At the Boltzmann equation in r2SCAN, with Ca's mass set to 24.3 level, CaRuO₄ (P2/c) (temperature: 300, grain: 50, mass of: Ca, mass: 24.3) (remark: without scattering by spins) shows a directionally averaged κL at 300 K from the r2SCAN phonon BTE with one element's mass altered of 4.06 W m⁻¹ K⁻¹, a lattice thermal conductivity along the most conductive direction at 300 K (BTE, r2SCAN, atomic mass of one element changed) of 4.97 W m⁻¹ K⁻¹, a lattice thermal conductivity along the least conductive direction at 300 K (BTE, r2SCAN, one element's atomic mass modified) of 3.19 W m⁻¹ K⁻¹, a ratio of κph along the most conductive direction to that along the least conductive at 300 K with one element assigned a different mass (Boltzmann transport, r²SCAN meta-GGA) of 1.56, an isotopically pure average lattice thermal conductivity at 300 K (r2SCAN, BTE, one element's mass changed) of 4.09 W m⁻¹ K⁻¹ and a κL along a at 300 K (BTE, r2SCAN, one element's mass modified) of 4.06 W m⁻¹ K⁻¹.
According to DFT-r2SCAN, Li₂SrAg₂ (I4/mmm) has a bulk elastic modulus of 29 GPa.
At the revTPSS level, Co₂₁Ga₂B₆ (Fm3̄m) shows a formation energy of -0.23 eV per atom.
At the Eliashberg theory (on r2SCAN's linear response, with PBEsol's spin-orbit correction) level, HfTi₄N₄ (I4/m) shows a Sommerfeld coefficient γ (r2SCAN, SOC-corrected where applicable) of 15.84 mJ/(mol K²), an anisotropic Eliashberg Tc (r2SCAN, with any spin-orbit correction) of 8.2 K, an electron-phonon mass enhancement parameter λ of 0.66, a r2SCAN superconducting transition temperature from isotropic Eliashberg theory including any spin-orbit correction of 7.4 K, a spread of the SC gap Δ(k) over the FS (r2SCAN, incl. any SOC correction) of 60 % and a clean-limit London penetration depth (r2SCAN, with any spin-orbit correction) of 62 nm.
At the r2SCAN+rVV10 level, AlCl₃ (C2/m) shows a bulk elastic modulus of 24 GPa.
At the optB88-vdW level, cubic Ti₂C shows a volume per atom of 13.3 Å³ per atom.
According to DFT-r2SCAN, a (011)-oriented surface of Sc₂Hf₃Ge₄ (Pnma) has a work function φ of 4.07 eV.
According to DFT-r2SCAN, the (103) surface of MgMnPF (P4/nmm) has an ionization potential of 3.59 eV.
According to DFT-r2SCAN, SrPt₆P₂ (Pa3̄) has a width of the spectral range with hyperbolic behavior of 0.00 eV, a chroma C* of 4, a lightness L* of 76, an a* of 3, a yellowness (b*) of 3 and a smallest principal value of ħω_p of 1.94 eV.
According to PBEsol, at 300 K with vibrations, Cu2SiS3 (P21/c) has a V(300 K) from PBEsol including phonons of 18.04 Å³ per atom.
At the r2SCAN+rVV10 level, Ti3Te2 (I4/mmm) shows a volume per atom of 22.1 Å³ per atom.
According to TASK, Ca₂PtN₂ (I4/mmm) has a theoretical VBM–CBM gap of 0.28 eV.
According to r2SCAN+rVV10, BaMg₂S₃ (Immm) has a shear modulus G of 34 GPa and an E-modulus of 86 GPa.
At the DFT-r2SCAN level, Ac₅Ir₂O₁₂ (C2/m) shows a shear modulus G of 51 GPa and an E-modulus of 135 GPa.
According to phonons alone in r2SCAN, at 300 K, ScNiSi (Pnma) has an electron λ_mfp (300 K, r2SCAN, any SOC correction applied) of 5.4 nm and a ρph(300 K) of 35.83 micro-ohm cm.
According to DFT-r2SCAN, Y₃BiSe₂ (P3̄m1) has a theoretical VBM–CBM gap of 0.00 eV.